Calculated properties

transition-state theory on r2SCAN+rVV10 (no better than guessing on published processes) gives the initial uptake of tricarbonyl(2,3-dimethylbutadiene)ruthenium after the inhibitor butanethiol (100 Pa; a layer with a one-molecule gap in each cell wherever it stays) on bare Cu(111) versus methylated amorphous SiO2 (a model of SiOCH), with 2.8 Si-CH3 and 1.4 OH per nm² (precursor at 10 Pa) (remark: this method missed its lab check on sticking probabilities; first steps on ideal surfaces, not a film's selectivity; one patch of a glass that a learned potential made; the limits are for a further step that takes 1 s or no time; the slab may have a lower form; this approach missed its lab check on selectivity; uptake on Cu(111) is rough; uptake on SiOCH may be too low) a lower limit of log10 of the uptake-rate ratio Cu(111)/SiOCH at 250 °C of -17.3 and an upper estimate of log10 of the uptake rate on Cu(111) relative to SiOCH at 250 °C of -14.3.